Simulation summary

GGA-PBEsol predicts that titanium tin oxide (TiSnO4) (No. 119) (+3% (001) biaxial strain) (remark: without LO-TO splitting) has a highest phonon wavenumber at q = 0 (without LO–TO splitting) of 689 cm-1. r²SCAN predicts that InGa2P2As (No. 119) (at a pressure of 2 GPa) has a computed lowest direct bandgap of 1.310 eV. r²SCAN gives Si2Ge3C (No. 44) (at a pressure of 20 GPa) a longest C–neighbour distance in the first coordination sphere of 2.009 Å and a change in cell volume of -13.31 %. SevenNet-l3i5 (machine-learned potential) predicts that sodium copper arsenide (Na2CuAs) (No. 63) (-2% uniaxial strain parallel to [001]) has a cell volume per atom of 21.1 A^3/atom.